First-principles data

HSE06 run on β-gallia, potassium incorporated on the gallium sublattice, charge +1, spin 3/2, on the Ga site with 4 O at a mean 1.84 Å, about C1 symmetry, nucleus: K with 6 O at 2.22 to 3.22 Å, part of the defect, 2.22 Å from the atom with the most spin (remark: a lower, rearranged state exists; the isotropic part lacks core polarization) finished: ³⁹K hyperfine coupling, principal component smallest in absolute value = 6.55 MHz, ³⁹K Ayy (principal hyperfine value intermediate in magnitude) = 7.71 MHz, ³⁹K hyperfine tensor eigenvalue largest in magnitude = 13.3 MHz